Simulation summary

film of Sc₂Pt on AlGaAs₂ (001)
functional: r2SCAN
interface energy E_int: -0.25 J m-2

film of Ti₂N on CdS (101̄0)
functional: r2SCAN
interface energy E_int: 0.08 J m-2

Ta2Si on Si(111), with segregated Te
functional: r2SCAN
interface energy E_int: 1.51 J m-2

film of Mo on Cd₂SeTe (001)
functional: r2SCAN
interface energy E_int: 1.52 J m-2